* (01-12) LaSb5O12 surface (R-3m), top layer 2 O, then LaSb and, on the other side, top layer SbO3, then O: r²SCAN mean surface energy 1.01 J/m², filled surface states above valence top 1.01 eV, empty surface states below conduction bottom 0.40 eV, mean tensile surface stress averaged over directions -0.2 N/m
* (010) CrScY2S6 surface (P21/c), top layer S, then S and Y, from the bulk band edges: HSE06 ionization energy 6.44 eV
* Zn2Li3SbO6 (C2/m), fluorine incorporated on the oxygen sublattice (F_O), site 4i at 0.26 0 0.73, in the growth that favours it most: r2SCAN with HSE06 band edges formation energy with Fermi level in mid gap 0.53 eV
* Mo2Zn3O9 (P21/m), chlorine incorporated on the oxygen sublattice (Cl_O), site 2e at 0.58 0.25 0.16, in the growth that favours it most: r2SCAN with HSE06 band edges (remark: further charges may be stable) formation energy with Fermi level in mid gap 1.20 eV
* 2H-WSe2 (P63/mmc), Ge on Se's site: r2SCAN+rVV10 with HSE06 band edges transition level above valence band (0/-1) 0.47 eV, transition level below conduction band (0/-1) 1.03 eV, transition level above valence band (-1/-2) 1.09 eV, transition level below conduction band (-1/-2) 0.41 eV
* Y2Rh2In (Immm), (011) surface, ending in Y over Rh: r²SCAN outer atoms move out from slab middle (Y) -0.06 Å
* monoclinic HfO2 (P21/c), Lu on Hf's site: HSE06 (remark: shallow levels aren't counted) highest stable charge 1 e, lowest stable charge -1 e
* cuprite Cu2O, magnesium incorporated on the copper sublattice next to sodium incorporated on the copper sublattice (Mg_Cu–Na_Cu): r²SCAN (remark: the host may rearrange around Mg_Cu–Na_Cu(-1); the host may rearrange around Mg_Cu(-1)) binding energy (positive if they attract) (Mg_Cu(-1) + Na_Cu(0) → Mg_Cu–Na_Cu(-1)) 0.76 eV
* PdCuBiSe3 (P212121), palladium-on-copper antisite defect (Pd_Cu): r2SCAN with HSE06 band edges unpaired electrons (charge +1) 2, unpaired electrons (charge 0) 1, unpaired electrons (charge -1) 0.00
* CaF2 (Fm-3m), calcium divacancy (V_Ca–V_Ca): PBE0 (remark: the host may rearrange around v_Ca–v_Ca(0); the host may rearrange around v_Ca(0)) binding energy (positive if they attract) (v_Ca(0) + v_Ca(0) → v_Ca–v_Ca(0)) 1.32 eV
* (0001) NASICON-type BaZr4P6O24 surface, top layer Zr, then 3 O, from the bulk band edges: r²SCAN electron affinity 3.38 eV
* Pd3Ta4S16 (C2/m): r2SCAN+rVV10 shortest contact between layers 3.36 Å